Computed values

At the DFT (r2SCAN) level, the 11 O atoms (those within 4 Å of the defect) at interstitial H (charge -1; as H on metal; nearest metals Zn at 1.6 Å, In at 1.9 Å, Zn at 2.5 Å, Ga at 3.5 Å and Ga at 3.5 Å) in amorphous-phase InGaZnO<sub>4</sub> (remark: not checked against measurements; a learned potential made the glass; usually not the lowest form at this charge; without the cell's charged background, about 0.2 eV higher per unit of positive charge) shows an average initial-state O 1s core-level binding energy shift relative to the same atoms in the defect-free structure of -0.22 eV.

According to DFT (r2SCAN), the 12 O atoms (those within 4 Å of the defect) at an O vacancy holding one H (charge +1; as H on metal; the missing O was bonded to 3 Ga; nearest metals Ga at 1.8 Å, Ga at 1.9 Å, Ga at 2.9 Å, Ga at 3.5 Å and Zn at 3.5 Å) in amorphous Ga-Zn oxide (Ga:Zn = 2:1) (remark: not checked against measurements; a learned potential made the glass; without the cell's charged background, about 0.2 eV higher per unit of positive charge) has an average initial-state O 1s core-level binding energy shift relative to the same atoms in the defect-free structure of 0.19 eV.

According to DFT (r2SCAN), the 14 non-hydroxyl O atoms (those within 4 Å of the defect) at interstitial H (charge +1; as a hydroxyl; nearest metals Zn at 2.5 Å, In at 2.6 Å, In at 2.7 Å, In at 2.9 Å and In at 3.1 Å) in non-crystalline In-Zn oxide of metal composition In:Zn = 5:1 (remark: not checked against measurements; a learned potential made the glass; without the cell's charged background, about 0.2 eV higher per unit of positive charge) has an average initial-state O 1s core-level binding energy shift relative to the same atoms in the defect-free structure of 0.03 eV.

According to DFT (r2SCAN), the 12 non-hydroxyl O atoms (those within 4 Å of the defect) at interstitial H (charge +1; as a hydroxyl; nearest metals In at 2.6 Å, Ga at 2.7 Å, In at 2.7 Å, In at 2.9 Å and In at 3.0 Å) in amorphous phase of In-Ga-Zn-O with 3:1:1 cation stoichiometry (remark: not checked against measurements; a learned potential made the glass; without the cell's charged background, about 0.2 eV higher per unit of positive charge) has an average initial-state O 1s core-level binding energy shift relative to the same atoms in the defect-free structure of 0.22 eV.

At the DFT (r2SCAN) level, the 11 O atoms (those within 4 Å of the defect) at interstitial H (charge -1; as H on metal; nearest metals In at 1.8 Å, Ga at 1.9 Å, Ga at 2.3 Å, In at 2.6 Å and Ga at 3.7 Å) in amorphous phase of In-Ga-Zn-O with 3:2:1 cation stoichiometry (remark: not checked against measurements; a learned potential made the glass; usually not the lowest form at this charge; includes a lasting rearrangement of the glass; without the cell's charged background, about 0.2 eV higher per unit of positive charge) shows an average initial-state O 1s core-level binding energy shift relative to the same atoms in the defect-free structure of -0.10 eV.

At the DFT (r2SCAN) level, the 12 non-hydroxyl O atoms (those within 4 Å of the defect) at interstitial H (charge -1; as a hydroxyl; nearest metals In at 2.6 Å, In at 2.6 Å, In at 3.0 Å, In at 3.0 Å and Ga at 3.2 Å) in non-crystalline In-Ga oxide of metal composition In:Ga = 3:1 (remark: not checked against measurements; a learned potential made the glass; it may ionize in a larger cell; metals trap two of the electrons, and in HSE06 such forms are almost never as stable as charge +1; includes a lasting rearrangement of the glass; without the cell's charged background, about 0.2 eV higher per unit of positive charge) shows an average initial-state O 1s core-level binding energy shift relative to the same atoms in the defect-free structure of 0.00 eV.

According to DFT (r2SCAN), the 11 non-hydroxyl O atoms (those within 4 Å of the defect) at interstitial H (charge -1; as a hydroxyl; nearest metals Zn at 2.5 Å, Ga at 2.5 Å, Zn at 2.6 Å, Ga at 2.7 Å and Zn at 2.8 Å) in amorphous phase of In-Ga-Zn-O with 1:1:2 cation stoichiometry (remark: not checked against measurements; a learned potential made the glass; metals trap two of the electrons, and in HSE06 such forms are almost never as stable as charge +1; includes a lasting rearrangement of the glass; without the cell's charged background, about 0.2 eV higher per unit of positive charge) has an average initial-state O 1s core-level binding energy shift relative to the same atoms in the defect-free structure of -0.07 eV.

At the DFT (r2SCAN) level, the 14 O atoms (those within 4 Å of the defect) at an O vacancy holding one H (charge -1; as H on metal; the missing O was bonded to 3 In; nearest metals In at 2.1 Å, In at 2.6 Å, In at 2.6 Å, Ga at 2.6 Å and Ga at 3.1 Å) in amorphous In-Ga-Zn oxide (In:Ga:Zn = 2:1:3) (remark: not checked against measurements; a learned potential made the glass; the structure isn't a minimum in HSE06; it may ionize in a larger cell; metals trap two of the electrons, and in HSE06 such forms are almost never as stable as charge +1; without the cell's charged background, about 0.2 eV higher per unit of positive charge) shows an average initial-state O 1s core-level binding energy shift relative to the same atoms in the defect-free structure of -0.05 eV.

At the DFT (r2SCAN) level, the 12 O atoms (those within 4 Å of the defect) at an O vacancy holding one H (charge -1; as H on metal; the missing O was bonded to 1 Ga and 3 Zn; nearest metals Zn at 1.6 Å, Zn at 2.2 Å, Zn at 2.2 Å, Ga at 2.3 Å and Zn at 3.3 Å) in non-crystalline Ga-Zn oxide of metal composition Ga:Zn = 1:5 (remark: not checked against measurements; a learned potential made the glass; it may ionize in a larger cell; metals trap two of the electrons, and in HSE06 such forms are almost never as stable as charge +1; without the cell's charged background, about 0.2 eV higher per unit of positive charge) shows an average initial-state O 1s core-level binding energy shift relative to the same atoms in the defect-free structure of -0.15 eV.